- tungsten sulfoselenide (WSeS) (P321): optB86b-vdW density 8.11 g/cm³, energy above competing phases 23 meV/atom
- langasite-type STGS: HSE06 electronic permittivity 3.09, lowest optical vibration at Γ 61 cm⁻¹, highest vibration at Γ, with the longitudinal shift 1043 cm⁻¹
- C₂Y₃ (C2/m): r²SCAN bulk modulus 79 GPa
- Bi₂HfS₅ (Pnma): HSE06 theoretical least direct gap 1.76 eV, theoretical band gap with spin-orbit coupling 1.04 eV
- HfOsSn₂Zr (I4mm): r²SCAN net magnetic moment 0.00 μB/atom
- CsGeHf₂Te₂ (P6₃/mmc): r2SCAN+rVV10 shear modulus 33 GPa, Young's modulus 83 GPa
- vanadium arsenide (VAs) (P6₃/mmc): r2SCAN+rVV10 shear modulus 82 GPa, Young's modulus 197 GPa
- Sr4Al6O13 (I-43m): r²SCAN density 3.21 g/cm³, energy above competing phases 40 meV/atom, cohesive energy 6.12 eV/atom